DFT results

Sn3SiGe4 (R3m) / optB88-vdW / E_form: 0.12 eV atom⁻¹
MnFe2CuN (manganese iron copper nitride) (P4/mmm) / MACE-MPA-0 (machine-learned potential) / E_form: -0.10 eV atom⁻¹
CaTiPt2Ge (calcium titanium platinum germanide) (I-4m2) / PET-OMat-S (machine-learned potential) / E_form: -0.83 eV atom⁻¹
chalcopyrite silver aluminum diselenide / GGA-PBEsol / E_form: -0.57 eV atom⁻¹
Fe3AlNi2 intermetallic (P3m1) / r²SCAN / E_form: -0.01 eV atom⁻¹
Zr3TiO (zirconium titanium oxide) (Pm-3m) / rSCAN (remark: doubtful: it includes the strain energy of another functional's geometry) / E_form: -1.19 eV atom⁻¹
AlGa3P3As (R3m) / r2SCAN+SOC / E_form: -0.55 eV atom⁻¹
IrAl2 intermetallic (P-62m) / AM05 / E_form: -0.74 eV atom⁻¹
Ag2H6N2IBr (Pm) / PET-MAD-S 1.6 (machine-learned potential) / E_form: -0.41 eV atom⁻¹
CaZr2Ir2 intermetallic (I4/mmm) / mBEEF / E_form: -0.74 eV atom⁻¹
KRhF6 (potassium rhodium fluoride) (R-3) / SevenNet-l3i5 (machine-learned potential) / E_form: -1.89 eV atom⁻¹
Ta3MoAu2 intermetallic (Amm2) / HSE / E_form: -0.07 eV atom⁻¹